With PBEsol ΔSCF on HSE06 geometries, we obtain for an O atom (bonded to 3 Al at 1.77 to 1.82 Å; 2.3 Å from the defect's centre; 2.8 Å into the amorphous Al2O3 from the interface) at an O vacancy (charge +1; spin moment 1 μB; 4.4 Å into the amorphous Al2O3 from the interface) in a stack of amorphous Al₂O₃ film on a β-Ga₂O₃(2̄01) substrate (remark: atoms' shifts narrowly missed their lab check; one small model of the interface; the glass has partly ordered; includes this model's interface dipole) an initial-state part of the O 1s shift (relative to the mean line inside the β-Ga2O3 without the defect) of 0.45 eV and a final-state (screening) part of the O 1s shift (relative to the mean line inside the β-Ga2O3 without the defect) of 0.76 eV.
Calculations on a pair made of Sr at the Zr position and N at the O position (SrZr–NO) in m-ZrO₂ (charge +3, on the O site with 3 Zr at 2.05 to 2.16 Å, atom: O with 1 N at 1.27 Å, 2 Zr at 2.27 to 2.60 Å and 1 Sr at 2.41 Å, 1.3 Å from the defect) with r2SCAN ΔSCF (remark: such values missed their lab check) yield an O 1s initial-state CLS vs. the equivalent site in defect-free bulk of 4.50 eV.
With r2SCAN ΔSCF on r2SCAN+rVV10 geometries, we obtain for an O atom (bonded to Ru, and to Ti of the surface; one of 2 alike) of intact adsorbed RuO4 on chlorinated rutile TiO2(110), with 2.6 terminal Cl and 2.6 bridging Cl per nm² (coverage 0.87 per nm²) (remark: its lab check passed, but had no case like this) an O 1s XPS shift due to initial-state effects, measured from the substrate's own peak of 2.14 eV.
With r2SCAN ΔSCF on r2SCAN+rVV10 geometries, we obtain for an O atom (bonded to H and O, and to Ga of the surface) of intact adsorbed H2O2 on clean GaAs(110) surface (coverage 0.74 per nm²) (remark: not checked against measurements; at best metastable, as a reacted form is lower) an initial-state O 1s binding-energy shift referenced to O with H and O neighbors in gas-phase H₂O₂ of 1.65 eV.